DFT results

Calculations on the gas-phase dissociation RuCp(SiH3)(CO) → RuCp(CO) + SiH3 with r2SCAN-D4//ωB97X-D3(BJ) (remark: not checked against measurements) yield a BDE(0 K) of 3.39 eV.

With G0W0@r2SCAN + r2SCAN relaxation energies, we obtain for P on O's site in HfO2 in Pca21 (on the 4a site with 3 Hf + 1 O neighbours at a mean 2.21 Å) (remark: an unsure finite-size correction; the host's gap may be too narrow; not converged with the cell's size; not checked against measurements) a (7+/3+) transition level above the valence band of 2.54 eV.

With transition-state theory on r2SCAN+rVV10, we obtain for tricarbonyl(1,3-cyclohexadiene)ruthenium adsorbed on a full inhibitor layer of bis(dimethylamino)dimethylsilane (bound by SiMe2(NMe2)2 + H* → SiC4H12N* + C2H7N; 0.7 per nm²) on methylated amorphous SiO2 with 2.8 Si-CH3/nm² and 1.4 OH/nm² (model of SiOCH) (A = 1.45 nm² per cell) (remark: not checked against measurements; one patch of a glass that a learned potential made; the slab may have a lower form; with estimated vibrations) a log10 of the rate coefficient for molecular desorption in s⁻¹ at 150 °C of 11.9.

Calculations on an Ir substitutional on Si in alpha-Si3N4 (Wyckoff position 6c, coordinated by 4 N at an average distance of 1.74 Å) with r²SCAN (remark: the spin is unsure) yield an unpaired electron count at charge +2 of 1, an unpaired electron count at charge +1 of 0.0, an unpaired electron count at charge 0 of 1, an unpaired electron count at charge -2 of 1, an unpaired electron count at charge -3 of 0.0 and an unpaired electron count at charge -4 of 1.